Computed values

Crystal; Space group; Method; Remark; Result
Sr2HfSe4; I4/mmm; MACE-MPA-0 (machine-learned potential); -; lowest zone-center optical phonon frequency (negative if imaginary) -36.13 1/cm
Ba2AuCuAl6; R-3m; LDA; doubtful: it includes the strain energy of another functional's geometry; ΔEf -0.3 eV per atom
In4Ga2As3Sb3; P3m1; r2SCAN+SOC; -; ΔEf -0.2 eV per atom
A15 Ta3Si; -; AM05; -; mean atomic volume 16 Å^3/atom